Simulation summary

* silver(I) sulfide (Ag2S) in Ama2, orthorhombic: r2SCAN shifted to the HSE06 gap refractive index in the long-wavelength limit 2.67, clamped-ion dielectric permittivity ε(∞) 7.15, refractive index n (λ = 589 nm) 2.86, double refraction at long wavelengths 0.192, optical birefringence at 589 nm 0.196, photon energy hν at the 1 per micron onset of direct absorption 1.49 eV [expt.: Ag2S (P21/c): refractive index 3.55 (at 589 nm, only one index listed)]
* Rb2SrTa2O7 in I4/mmm, tetragonal: r2SCAN shifted to the HSE06 gap refractive index in the long-wavelength limit 1.94, clamped-ion dielectric permittivity ε(∞) 3.77, refractive index n (λ = 589 nm) 1.98, double refraction at long wavelengths 0.051, optical birefringence at 589 nm 0.051, Abbe number 33
* BaSrNF in R3m, rhombohedral: r2SCAN shifted to the HSE06 gap refractive index in the long-wavelength limit 2.19, clamped-ion dielectric permittivity ε(∞) 4.79, refractive index n (λ = 589 nm) 2.34, double refraction at long wavelengths 0.091, optical birefringence at 589 nm 0.131, Abbe number 9.2
* PbGdCuS3 in Cmcm, orthorhombic: r2SCAN shifted to the HSE06 gap refractive index in the long-wavelength limit 2.84, clamped-ion dielectric permittivity ε(∞) 8.04, refractive index n (λ = 589 nm) 3.12, double refraction at long wavelengths 0.150, optical birefringence at 589 nm 0.192, photon energy hν at the 1 per micron onset of direct absorption 2.63 eV
* Rb2NaBiBr6 in P21/c: r2SCAN+rVV10 shifted to the HSE06 gap refractive index in the long-wavelength limit 1.92, clamped-ion dielectric permittivity ε(∞) 3.68, refractive index n (λ = 589 nm) 1.99, double refraction at long wavelengths 0.009, optical birefringence at 589 nm 0.009, Abbe number 16
* CaThBr6 in C2/m, monoclinic: r2SCAN+rVV10 shifted to the HSE06 gap refractive index in the long-wavelength limit 1.86, clamped-ion dielectric permittivity ε(∞) 3.46, refractive index n (λ = 589 nm) 1.91, double refraction at long wavelengths 0.038, optical birefringence at 589 nm 0.042, Abbe number 27
* CoAuS2 in P2/c, monoclinic: r2SCAN shifted to the HSE06 gap refractive index in the long-wavelength limit 3.92, clamped-ion dielectric permittivity ε(∞) 15.4, refractive index n (λ = 589 nm) 4.66, double refraction at long wavelengths 0.807, optical birefringence at 589 nm 0.476, photon energy hν at the 1 per micron onset of direct absorption 0.78 eV
* Sr4Al6MoO16 in I-4m2, tetragonal: r2SCAN shifted to the HSE06 gap refractive index in the long-wavelength limit 1.64, clamped-ion dielectric permittivity ε(∞) 2.69, refractive index n (λ = 589 nm) 1.66, double refraction at long wavelengths 0.005, optical birefringence at 589 nm 0.005, Abbe number 47
* Sr4Ta2O9 in P21/c, monoclinic: r2SCAN shifted to the HSE06 gap refractive index in the long-wavelength limit 1.95, clamped-ion dielectric permittivity ε(∞) 3.79, refractive index n (λ = 589 nm) 1.98, double refraction at long wavelengths 0.033, optical birefringence at 589 nm 0.035, Abbe number 38
* Lu2Ti2O5Se2 in I4/mmm, tetragonal: r2SCAN shifted to the HSE06 gap refractive index in the long-wavelength limit 2.53, clamped-ion dielectric permittivity ε(∞) 6.42, refractive index n (λ = 589 nm) 2.83, double refraction at long wavelengths 0.126, optical birefringence at 589 nm 0.362, photon energy hν at the 1 per micron onset of direct absorption 2.04 eV
* Ca2Te2O7 in Cm, monoclinic: r2SCAN shifted to the HSE06 gap refractive index in the long-wavelength limit 1.91, clamped-ion dielectric permittivity ε(∞) 3.66, refractive index n (λ = 589 nm) 1.96, double refraction at long wavelengths 0.133, optical birefringence at 589 nm 0.154, Abbe number 28
* MgMnIn2Br6 in P-1, triclinic: r2SCAN+U+rVV10 shifted to the HSE06 gap refractive index in the long-wavelength limit 2.12, clamped-ion dielectric permittivity ε(∞) 4.49, refractive index n (λ = 589 nm) 2.21, double refraction at long wavelengths 0.020, optical birefringence at 589 nm 0.018, Abbe number 16
* Cs2Ce(PO4)2 in P-3m1, trigonal: r2SCAN shifted to the HSE06 gap refractive index in the long-wavelength limit 1.68, clamped-ion dielectric permittivity ε(∞) 2.83, refractive index n (λ = 589 nm) 1.75, double refraction at long wavelengths 0.017, optical birefringence at 589 nm 0.026, Abbe number 11
* Ca5(HAsO4)2(AsO4)2·4H2O in C2/c: r2SCAN shifted to the HSE06 gap refractive index in the long-wavelength limit 1.62, clamped-ion dielectric permittivity ε(∞) 2.62, refractive index n (λ = 589 nm) 1.63, double refraction at long wavelengths 0.005, optical birefringence at 589 nm 0.005, Abbe number 60 [expt.: refractive index 1.61 (sainfeldite, at 589 nm)]
* Na2LiCoF6 in I4/m, tetragonal: r2SCAN+U shifted to the HSE06 gap refractive index in the long-wavelength limit 1.49, clamped-ion dielectric permittivity ε(∞) 2.23, refractive index n (λ = 589 nm) 1.51, double refraction at long wavelengths 0.005, optical birefringence at 589 nm 0.006, Abbe number 50
* Tl3Cu3V2S8 in C2: r2SCAN shifted to the HSE06 gap refractive index in the long-wavelength limit 2.67, clamped-ion dielectric permittivity ε(∞) 7.13, refractive index n (λ = 589 nm) 3.11, double refraction at long wavelengths 0.156, optical birefringence at 589 nm 0.229, photon energy hν at the 1 per micron onset of direct absorption 2.19 eV
* silver rhodanide (AgSCN) in C2/c, monoclinic: r2SCAN shifted to the HSE06 gap refractive index in the long-wavelength limit 2.13, clamped-ion dielectric permittivity ε(∞) 4.53, refractive index n (λ = 589 nm) 2.22, double refraction at long wavelengths 0.414, optical birefringence at 589 nm 0.471, Abbe number 17
* PbN2Cl2 in C2/m, monoclinic: r2SCAN shifted to the HSE06 gap + spin-orbit coupling refractive index in the long-wavelength limit 1.83, clamped-ion dielectric permittivity ε(∞) 3.34, refractive index n (λ = 589 nm) 1.89, double refraction at long wavelengths 0.119, optical birefringence at 589 nm 0.132, Abbe number 19
* NaScCrCl6 in C2/c: r2SCAN+U+rVV10 shifted to the HSE06 gap refractive index in the long-wavelength limit 1.76, clamped-ion dielectric permittivity ε(∞) 3.11, refractive index n (λ = 589 nm) 1.79, double refraction at long wavelengths 0.058, optical birefringence at 589 nm 0.067, Abbe number 33
* Cs2InTiI6 in C2/m, monoclinic: r2SCAN+U+rVV10 shifted to the HSE06 gap refractive index in the long-wavelength limit 2.24, clamped-ion dielectric permittivity ε(∞) 5.01, refractive index n (λ = 589 nm) 2.18, double refraction at long wavelengths 0.085, optical birefringence at 589 nm 0.407, photon energy hν at the 1 per micron onset of direct absorption 1.77 eV
* RbK4AuP2 in P63/mmc, hexagonal: r2SCAN+rVV10 shifted to the HSE06 gap refractive index in the long-wavelength limit 2.40, clamped-ion dielectric permittivity ε(∞) 5.77, refractive index n (λ = 589 nm) 3.11, double refraction at long wavelengths 0.602, optical birefringence at 589 nm 1.392, photon energy hν at the 1 per micron onset of direct absorption 1.71 eV
* NbSbO4 in Pnna: r2SCAN shifted to the HSE06 gap refractive index in the long-wavelength limit 2.29, clamped-ion dielectric permittivity ε(∞) 5.26, refractive index n (λ = 589 nm) 2.39, double refraction at long wavelengths 0.064, optical birefringence at 589 nm 0.065, Abbe number 18 [expt.: NbSbO4 (stibiocolumbite, Pna21): refractive index 2.42 (at 589 nm, least principal value)]
* LiScS2 in R-3m, rhombohedral: r2SCAN shifted to the HSE06 gap refractive index in the long-wavelength limit 2.43, clamped-ion dielectric permittivity ε(∞) 5.91, refractive index n (λ = 589 nm) 2.58, double refraction at long wavelengths 0.144, optical birefringence at 589 nm 0.192, photon energy hν at the 1 per micron onset of direct absorption 3.64 eV
* CsBaNbS4 in P21/m, monoclinic: r2SCAN+rVV10 shifted to the HSE06 gap refractive index in the long-wavelength limit 2.17, clamped-ion dielectric permittivity ε(∞) 4.72, refractive index n (λ = 589 nm) 2.30, double refraction at long wavelengths 0.072, optical birefringence at 589 nm 0.092, Abbe number 12